When BaTaF7 in Pa-3, no. 205 is calculated with r2SCAN+rVV10, the cell volume per atom is 13.2 A^3/atom.
We ran r2SCAN+rVV10 on Ni3Sb2Se in Cmcm, no. 63 and found that its cell volume per atom is 16.4 A^3/atom.
We ran HSEsol on SrCaScGaO5 in Cm, no. 8 and found that its cell volume per atom is 13.2 A^3/atom.
We ran r2SCAN on CsHf3N4 in P6_3/mmc, no. 194 and found that its cell volume per atom is 14.3 A^3/atom.